Simulation summary

[r2SCAN] B atom replacing Si at the coincident-lattice interface between tetragonal MoSi₂(110) and the (0001) face of Ru, one impurity atom per 1.24 nm², near-coincidence match of 7:19 surface cells, in-plane rotation 4.2°, misfit accommodated by straining the ruthenium 1.6% and 1.3% (remark: not checked against measurements; an idealized interface, with no sites tried inside the Ru; the conductor would break within itself first): free-surface segregation energy from a substitutional site in bulk MoSi₂ (negative if bound), solute on the MoSi₂ fracture surface = -0.44 eV
[r2SCAN] substitutional W on Mo sites at the MoSi₂(110)/TiN(111) interface (tetragonal MoSi₂, Ti-terminated TiN), areal solute density 1/0.71 nm⁻², commensurate 4:9 surface cells, θ = 0.1°, ε(TiN) = 0.9%, 0.6% (remark: not checked against measurements; an idealized interface, with no sites tried inside the TiN; the conductor would break within itself first): ΔE_seg (substitutional site in bulk MoSi₂ → TiN fracture surface, < 0 if bound) = 4.10 eV